| Crystal | Symmetry | Method | Theoretical direct band gap [eV] | Theoretical fundamental gap including spin–orbit effects [eV] |
|---|---|---|---|---|
| Ga2SiS | I-42d, no. 122 | HSE06 | 2.13 | 2.05 |